First-principles data

r2SCAN+D3(BJ) run on ordered Hf0.5Ti0.5Se2 (No. 164), Cl_Se defect (next to 3 Hf), 6.25% Cl substitution finished: N(E) within ~0.4 eV of EF = 0.343 states/eV per atom
DFT-PBEsol run on ZrSnSi2O8 (No. 1) (remark: doubtful) finished: harmonic mean of the directional hole effective masses = 2.956 m0